First-principles data

Formula	Space group	Theory	Lowest optical phonon at the zone centre (negative if imaginary) [cm⁻¹]
PtCo2Pd	P3m1	PET-OMat-S (machine-learned potential)	62.07